LAK on r²SCAN geometries run on amorphous In-Zn oxide (In:Zn = 1:5), O atom (bonded to 4 Zn at 1.93 to 2.04 Å), defect-free, quenched sample 5 (remark: such values missed their lab check; a learned potential made the glass; the sign means little, as η is near 1) finished: ¹⁷O quadrupolar coupling constant C_Q = -2.50 MHz